Computed values

B2GP-PLYP-D3(BJ)//ωB97X-D3(BJ) gives the gas-phase reaction e + CHClBrI → CHBrI + Cl⁺ + 2e (remark: this method's mean absolute error is over its lab check's limit) a thermochemical threshold energy at 0 K of 15.98 eV.